DFT results

When a surface Pd atom (bonded to 9 Pd, and to Mo of the adsorbate; 0.1 Å below the adsorbate-free surface's top heavy atom; one of 2 alike) beside the adsorbed product of the step MoCl5 → MoCl4* + Cl* on clean Pd(111) (coverage 0.95 per nm²) is calculated with r2SCAN+rVV10 (remark: may be in another magnetic state; the product may have lower forms), the shortest Pd–Pd bond is 2.66 Å, the upper end of the Pd–Pd bond-length range is 2.80 Å and the d(Pd–Mo_ads) is 2.50 Å.